First-principles data

Crystal, System, Theory, Remark, Core-level Hf 4f7/2 binding-energy shift (relative to the substrate's own line) [eV]
am-HfO2 with a surface OH concentration of 6.7 per nm², "surface Hf atom (bonded to 6 O, and to I of the adsorbate; 3.2 Å below the adsorbate-free surface's top heavy atom) beside reacted HI (split into I (on Hf) and H (on O)), adsorbed at an areal density of 0.84/nm²", HSE06 ΔSCF on r2SCAN+rVV10 geometries, "its lab check passed, but had no case like this; one small patch, and a learned potential made the glass; other products may be lower; less sure for a transition metal in a compound", 0.25